formula, case, method, remark, result
"GaN(0001), with OH on three in four of the top Ga atoms and H2O on the rest", "reaction O-H* + Ru(tmm)(CO)3 → O-Ru(CO)3(tmm·H)* (Ru(tmm)(CO)3 = tricarbonyl(trimethylenemethane)ruthenium), 1.05 nm² cell, gas at 10 Pa", transition-state theory on r²SCAN+rVV10, "this method missed its lab check on sticking probabilities; includes a surface proton's move; other bonds change too; the polar slab has an unscreened field; the product can fall back, so it assumes a further step that takes 1 s; the slab has a lower form; with estimated vibrations", "log10 of net reaction events per site per second at 150 °C, disregarding competing reactions -14.1; log10 of net reaction events per site per second at 250 °C, disregarding competing reactions -14.1; log10 of net reaction events per site per second at 350 °C, disregarding competing reactions -14.1; log10 of net reaction events per site per second at 450 °C, disregarding competing reactions -14.1"
clean (0001) surface of ruthenium, "reaction [C3H4F3S]* + Hf(NMe2)4 → NMe2* + [C3H4F3S]Hf(NMe2)3 (Hf(NMe2)4 = tetrakis(dimethylamido)hafnium) at a full inhibitor layer of CF3C2H4SH (bound by CF3C2H4SH → C3H4SF3* + ½ H2; 5.7 per nm²), less one molecule per cell,, lateral cell area: 1.57 nm²", optB88-vdW//r²SCAN+rVV10, "not checked against measurements; a surface atom is drawn up, over an unknown barrier; from a constrained structure, not a true saddle; the reference layer relaxed to a lower form", TS energy relative to separated reactants 4.47 eV; activation barrier from the adsorbed state 5.22 eV
"bare WC(0001), ending in W", "reaction Hf(NEtMe)4 → Hf(NEtMe)3* + NEtMe* (Hf(NEtMe)4 = tetrakis(ethylmethylamido)hafnium), 0.88 nm² cell, gas at 10 Pa", transition-state theory on r²SCAN+rVV10, "this method missed its lab check on sticking probabilities; a lower, reacted state exists; crowded by its periodic images; with estimated vibrations", "log10 of the frequency factor for reaction of the adsorbed molecule in s⁻¹ at 250 °C 12.4; log k (base 10, k in s⁻¹) for the surface reaction from the adsorbed state at 250 °C 4.6"
β-Si3N4(0001) terminated with 6.0 Cl/nm² and 6.0 NH/nm², "reaction Cl* + HfCp(NMe2)3 → NMe2* + Hf(C5H5)Cl(NMe2)2 (HfCp(NMe2)3 = (cyclopentadienyl)tris(dimethylamido)hafnium), A = 1.50 nm², P = 10 Pa", transition-state theory on rev-vdW-DF2//r²SCAN+rVV10, this method missed its lab check on sticking probabilities, "log10 of net reaction events per site per second at 150 °C, disregarding competing reactions -33.7; log10 of net reaction events per site per second at 250 °C, disregarding competing reactions -28.5; log10 of net reaction events per site per second at 350 °C, disregarding competing reactions -24.9; log10 of net reaction events per site per second at 450 °C, disregarding competing reactions -22.3"